Calculated properties

Pd₁₃Te₂ (C2/m) was studied in DFT-r2SCAN, where its G-modulus equals 31 GPa and its E equals 87 GPa.
Within r²SCAN+D4, Ag3Al4 (R-3m) is found to have a width of the photon-energy range with indefinite permittivity of 0.00 eV, a CIE 1976 a,b chroma of 0.0, a CIE 1976 lightness (L*) of 91, an a* (+ red, − green) of 0.00, a CIELAB b* of 0.0 and a smallest principal plasma frequency ħω_p of 5.86 eV.
chalcopyrite copper aluminum sulfide was studied in Boltzmann equation in r²SCAN, where its Wigner coherence term as a fraction of the total lattice thermal conductivity at 300 K (r2SCAN, Boltzmann transport) equals 1.81 %, its ratio of maximum to minimum directional lattice thermal conductivity at 300 K from the Boltzmann transport equation with the r2SCAN functional equals 1.03, its lattice thermal conductivity along the least conductive direction at 300 K (r2SCAN) equals 6.90 W/(m·K), its r2SCAN BTE mode-averaged phonon linewidth normalized by frequency at 300 K equals 2.39 % and its mean κ_lat at T = 300 K obtained by solving the phonon Boltzmann equation with r2SCAN force constants equals 7.05 W/(m·K).
A (101̄0)-oriented surface of OsTa₈ (R3̄) was studied in r²SCAN+rVV10, where its surface energy σ equals 3.02 J m-2.
Co₂YGe₂ (I4/mmm) was studied in r²SCAN+rVV10, where its G-modulus equals 76 GPa and its E equals 191 GPa.
FeBi₂O₆ (P321) was studied in r²SCAN+U, where its theoretical density equals 8.12 g/cm³, its ΔE vs. competing phases equals 36 meV atom⁻¹ and its electronic DOS g(EF) equals 0.06 per eV per atom.
A (0 0 1)-oriented surface of AlCdAgTe₃ (C222) was studied in DFT-r2SCAN, where its ionisation energy equals 5.23 eV.
Zn₂AgF₅ (Cmcm) was studied in r²SCAN0, where its high-frequency dielectric constant ε∞ equals 2.35, its min ω_opt(Γ) equals 50 cm-1 and its maximum zone-center phonon frequency with LO-TO splitting equals 500 cm-1.